Simulation summary

Ag2CuIn [I-4m2], (100) surface, 8.1 Å film / PBE+D3(BJ) (remark: doubtful) / density of electronic states g(E) within roughly 0.2 eV on either side of the Fermi level 0.311 states/eV per atom
CuInPI [R3m] / HSE06+D4 / calculated band-gap energy 1.64 eV
RhAuPb4(100) [I422], film 13.9 angstroms in thickness / DFT (PBEsol) / density of electronic states g(E) within roughly 0.2 eV on either side of the Fermi level 0.509 states/eV per atom
CuAg3Br4 [P-43m] / DFT (PBEsol) / theoretical density 5.448 g cm⁻³ / mean nearest-neighbour (NN) spacing 2.510 Å / lattice parameter along the a axis 5.994 Å / average bond length from Ag to its 4 closest atoms 2.659 Å / average bond length from Cu to its 4 closest atoms 2.421 Å
RuGe(110) [Pm-3m], film 12.7 angstroms in thickness / DFT (PBEsol) / E_surf 1.51 J/m2
InSb / CHGNet 0.3.0 (machine-learned potential) / ω_max(Γ) of the simulation cell 104.7 cm^-1
L10 PdPt(101) [P4/mmm], film 6.7 angstroms in thickness / DFT (PBEsol) / density of electronic states g(E) within roughly 0.2 eV on either side of the Fermi level 2.111 states/eV per atom
B20 ReSi(001), film 7.1 angstroms in thickness / r²SCAN+rVV10 (remark: doubtful: it includes the strain energy of another functional's geometry) / E_surf 2.85 J/m2
HfTa2O6 [I4/mmm], (100) surface, 3.5 Å film / DFT (PBEsol) / work function 3.21 eV
CoPt(11-20) [R-3m], film 6.6 angstroms in thickness / DFT-LDA / total magnetic moment per atom 1.12 Bohr magnetons per atom
CoPdSi2 [P21] / DFT (PBE) / N(EF) 0.442 states/eV per atom
Li3AgBe4P4 [I4mm], neutral Be antisite on the P site (BeP) (site 3 of 3), 24-site supercell / RPBE / calculated E_LUMO − E_HOMO 0.000 eV
PbCaZr2O6 [I-42m] / DFT (PBE) / calculated band-gap energy 3.30 eV
Ag4Br3Cl [Pm-3m] / DFT (PBE) / calculated band-gap energy 0.63 eV
Hf2TiSnS8 [Cm] / PET-MAD-S 1.6+D3(BJ) (machine-learned potential) (remark: without LO-TO splitting) / highest optical phonon frequency at Γ 356 cm^-1
HgGeSb2Te5 [P3m1], neutral Sb vacancy (site 1 of 2), 36-atom cell / rev-vdW-DF2 / calculated E_LUMO − E_HOMO 0.000 eV / calculated maximum gap around the Fermi energy 0.257 eV